First-principles data

* YAg2In in Fm-3m, r2SCAN structure: LAK resistivity–mean free path product, constant-λ approximation 18.1 ×10⁻¹⁶ Ω m²
* Ba-doped monoclinic HfO$_2$ (P21/c) with Ba on 9.38% of cation sites and charge-compensating vacancies on 4.69% of O sites, fully relaxed Hf$_{29}$Ba$_3$O$_{61}$ supercell, one special quasi-random structure: r²SCAN+rVV10 mass per unit volume 9.668 g/cm^3, effective infrared-active mode frequency 319 1/cm
* amorphous 1:1:4 indium-gallium-zinc oxide, In atom (neighbours O at 2.12, 2.15, 2.18 and 2.22 Å; nearest metal Zn at 3.06 Å; 1.7 Å from the defect) with the most spin in its sphere at an O vacancy (charge +1; the missing O was bonded to 2 In and 2 Zn; nearest metals In at 1.7 Å, Zn at 2.0 Å, Zn at 2.3 Å, Ga at 3.0 Å and In at 3.1 Å): r2SCAN (remark: not checked against measurements; a learned potential made the glass; this method's Ga and In couplings were 30 to 70% too small in two measured radicals; the isotropic part lacks core polarization; this form is never the stable one in HSE06) isotropic hyperfine constant A$_{iso}$ of ¹¹⁵In 2330 MHz, weakest principal hyperfine coupling to the indium-115 nucleus 2255 MHz, second-strongest principal hyperfine coupling to the indium-115 nucleus 2260 MHz, principal hyperfine parameter A$_{ii}$ of ¹¹⁵In (largest in magnitude) 2476 MHz
* a-Ga-Zn-O (cation ratio Ga:Zn = 1:2), Zn atom (bonded to 4 O; 3.54 Å from the defect) at an O vacancy (charge 0; the missing O was bonded to 2 Ga and 1 Zn; nearest metals Ga at 1.6 Å, Ga at 1.6 Å, Zn at 2.9 Å, Zn at 3.4 Å and Zn at 3.4 Å): LAK on r²SCAN geometries (remark: such values missed their lab check; a learned potential made the glass; includes a lasting rearrangement of the glass) zinc-67 quadrupolar coupling C_Q 36.8 MHz